Calculated properties

PdSbSe [P213] was studied in r2SCAN meta-GGA, where its ¹²¹Sb Mössbauer quadrupole coupling equals 11.46 mm/s.